Simulation summary

Cu2CdAuCe4 [#47] by PET-OMat-S (machine-learned potential) (remark: without LO-TO splitting) => top zone-centre optical mode 172 cm-1
Fe2CO [R-3m] by PET-OMat-S (machine-learned potential) (remark: without LO-TO splitting) => top zone-centre optical mode 330 cm-1
AlB2-type TaB2 [P6/mmm] by DFT-PBEsol (remark: without LO-TO splitting) => top zone-centre optical mode 814 cm-1
PbSiSb2 [R3m] by DFT (LDA) (remark: without LO-TO splitting) => top zone-centre optical mode 380 cm-1